With AM05, we obtain for monoclinic HfZrAl [Pm] (remark: doubtful: it includes the strain energy of another functional's geometry) an excess enthalpy over a mechanical mixture of P-62m Zr2Al and P-62m Hf2Al of 10.14 meV/atom.